formula & symmetry & method & remark & density of states within about 0.4 eV of the Fermi level [states/eV per atom] \\
\hline
Ta2NbCN2 & Amm2 & r2SCAN meta-GGA & doubtful: the average over energy may be far from the value at the Fermi level itself, and can even change the other way & 0.224 \\
W$_2$B & I4/mcm & DFT (PBEsol) & - & 0.543 \\